First-principles data

Task: estimate the HSE06 result for a substitutional Sb impurity at the Ga site in cubic GaAl3P4 [P-43m, no. 215] (ordered phase of the alloy).
Answer: emission bandwidth at 300 K for hole capture by a center of charge +1 0.29 eV

Q: What does PBEsol ΔSCF on r2SCAN+rVV10 geometries give for an O atom (in C6H14O3V; bonded to C and V; one of 2 alike) of the adsorbed product of the step Si-H* + VO(OiPr)3 → Si-VO(OiPr)2* + iPrOH on dimerized Si(100) (2×1) with a monolayer of H, one on each dimer atom (surface concentration Γ = 0.85 nm⁻²) (remark: not checked against measurements; the product may have lower forms; less sure, as electrons probably drifted into a level that the hole pulls down)?
A: The core-level O 1s binding-energy shift (relative to O bonded to C and V in gaseous VO(OiPr)3) is -0.63 eV.

Task: estimate the DD-RSH-CAM result for a substitutional Mo impurity at the Sc site in C-type scandium oxide (substitutional site 8a, coordination number 6 with O ligands, mean bond length at the site 2.12 Å).
Answer: r_min(Mo–O), charge state q = -2 2.20 angstrom and molybdenum displacement from the lattice site in the -2 charge state 0.21 angstrom

Task: estimate the r2SCAN+rVV10 result for a C atom (in C2H5; bonded to 3 H and C) of reacted GaEt3 (split into C4H10Ga (on Al) and C2H5 (on Al)) on pristine Al(111) (surface concentration Γ = 0.91 nm⁻²) (remark: other products may be lower).
Answer: d_min(C–H) 1.09 angstrom, longest C–H bond length 1.10 angstrom, length of the C–C bond 1.53 angstrom and height above the topmost non-hydrogen atom of the adsorbate-free surface 3.3 angstrom

Q: What does rev-vdW-DF2 give for the reaction Mo((CH3)3CN)2Cl2* + Al* → Mo((CH3)3CN)2Cl* + AlCl* on Mo(110) precovered with 14.3 Al per nm² (surface cell area 1.75 nm²) (remark: this method missed its lab check on clean surfaces' barriers; the clean surface was searched harder than the layer; the clean surface's cell may differ in width; the clean surface's value is doubtful)?
A: The E_TS(covered) − E_TS(clean), both relative to the gas phase is 3.34 eV.

Task: estimate the rev-vdW-DF2 result for an ordered monolayer of the thiol C6HF5S (R-SH → RS* + H*, R = pentafluorophenyl, H* on a surface anion) on pristine m-WO3(001) (3.69 molecules/nm², 2 per cell) (remark: not checked against measurements; protons moved, so the layer isn't quite the equation's product).
Answer: reaction energy per molecule relative to the uncoated surface and gas-phase molecules (negative = favorable) -0.91 eV and ΔE_rxn per unit area (vs uncoated surface + gas, negative if exothermic) -3.3 eV/nm²

Q: What does GGA-PBEsol give for NiAl (CsCl prototype), Σ5 (210)[001] symmetric tilt GB, Ru on Al site (A = 0.73 nm² per solute) (remark: not checked against measurements)?
A: The Rice-Wang change in cleavage work per impurity atom (negative when embrittling), impurity at its minimum-energy site on either cleaved surface is 0.77 eV.

Q: What does r²SCAN give for Pt migration by the interstitial mechanism in W2N [I41/amd]?
A: The q_Bader(Pt) at the transition state is -0.97 e, the local magnetic moment on Pt in the transition state is 0 Bohr magnetons, the relaxation volume at the saddle point is 28.8 Å3, the minimum Pt-W distance at the transition state is 2.32 angstrom and the minimum Pt-N distance at the transition state is 2.59 angstrom.

Task: estimate the r2SCAN on HSE06 geometries result for a pair made of a substitutional Ge impurity at the Y site and an Y-site vacancy in bixbyite yttrium oxide (charge -1, spin 1/2, on the Y site with 6 O at a mean 2.28 Å and the Y site with 6 O at a mean 2.28 Å, about C1 symmetry, nucleus: O with 2 Y at 2.21 to 2.22 Å, with the most spin) (remark: this charge is never the stable one; in a test radical the isotropic part was over 25% off the all-electron value).
Answer: Fermi contact hyperfine coupling a_iso of ¹⁷O -87.8 MHz and ¹⁷O anisotropic HFCC A_aniso (A∥ = A_iso + 2A_aniso) -123 MHz

Q: What does r²SCAN give for one oxygen atom introduced into the amorphous Ru70Ta30 structure (in one cell, at the most stable site, with nearby atoms Ta 2.02, Ta 2.07, Ta 2.09, Ru 2.27 Å away, without zero-point energy) (remark: not checked against measurements; the glass itself settled at a site, which makes this unsure; a most stable site has a host atom moved to another place, and a lower one may have been missed; a learned potential made the glass)?
A: The energy change per atom on dissolving from triplet O2 gas into the most stable site is -2.62 eV.

Q: What does TASK give for N at the O site near the Al0.25Ga0.75N(0001) interface with Al2O3 on top (2.8 Å deep in a-Al2O3 on Ga-face Al0.25Ga0.75N (0001), interface 1, 4 Al neighbours) (remark: one site in one model; includes a wider rearrangement of the stack; its depth differs with its charge; the same calculation in HSE06 missed its lab check)?
A: The disproportionation energy U_eff for 2 D^q → D^(q+1) + D^(q−1), q = +2 is 0.62 eV, the disproportionation energy U_eff for 2 D^q → D^(q+1) + D^(q−1), q = +1 is 0.87 eV and the disproportionation energy U_eff for 2 D^q → D^(q+1) + D^(q−1), q = 0 is -1.06 eV.

Q: What does optB88-vdW//rev-vdW-DF2 give for an adlayer of Cp on Al/Cu-terminated θ-CuAl2(101) (surface cell area 1.88 nm²) (remark: not checked against measurements; the surface itself rearranges)?
A: The adlayer formation energy per adsorbate at 3.7/nm², with gaseous CH4 and H2 as reference states is 5.39 eV.

Q: What does rev-vdW-DF2//r2SCAN+rVV10 give for the reaction Fe(CO)5 → Fe(CO)4* + CO (neutral ligand's displacement) on β-Si3N4 (0001) surface with NH2 and NH densities of 6.0 and 6.0 nm⁻², respectively (1.50 nm² surface cell) (remark: not checked against measurements)?
A: The activation energy from the adsorbed state is 1.51 eV, the transition-state energy relative to the separated reactants is 1.16 eV, the ΔE‡_rev (adsorbed products) is 0.56 eV and the overall barrier height, largest energy difference between any state and a later, higher one, counting desorption is 1.51 eV.

Task: estimate the HSE06 on r2SCAN geometries result for an In atom (bonded to 6 O at 2.11 to 2.28 Å) in amorphous In-Ga oxide (In:Ga = 1:2) (defect-free, quenched sample 6) (remark: such values missed their lab check, which had only other elements; a learned potential made the glass).
Answer: ¹¹⁵In NQCC (C_Q) 193 MHz

Task: estimate the r2SCAN on r2SCAN+rVV10 geometries result for the reaction Si-O + HBr → Si-Br + H-O of one molecule with one Si-O bond in vitreous HfSiO4 (single typical site: bond length 1.62 Å, Si under attack with 4 O neighbors, departing O with 2 Si neighbors and a bond angle of 138°) (remark: the same calculation in r2SCAN+rVV10 missed its lab check on reaction energies; a learned potential made the glass; other bonds change too; the search is unsure in glasses with a metal).
Answer: energy of the product minus that of the free molecule plus the empty glass 1.15 eV

Q: What does r2SCAN+rVV10 give for a short-circuited RuO2(100)/Hf0.5Zr0.5O2(001)/RuO2(100) capacitor with a polar Pca2_1 film and O-terminated electrodes (8 cation planes thick, ordered alloy, rutile RuO2 strained to fit the film, abrupt single-domain model, polarization counted from cubic fluorite, with 1 O removed for each outermost cation at its top interface, polarized toward the top interface) (remark: not checked against measurements; an electrode reconstructed; sensitive to spin in the reference capacitor; the reference film became distorted at an interface)?
A: The change in electron barrier height at the top interface relative to the stoichiometric interface is 0.22 eV.